{"formula": "AgMgBaNa", "sg": "P4/nmm", "xc": "r²SCAN", "volume [Å³ per atom]": 33.7}
{"formula": "PtIr2Os2", "sg": "P3m1", "case": "(0001) slab", "xc": "RPBE", "adsorption energy of N by RPBE [eV]": -0.09, "adsorption energy of O by RPBE [eV]": 0.62, "adsorption energy of N less that of O by RPBE [eV]": -0.71}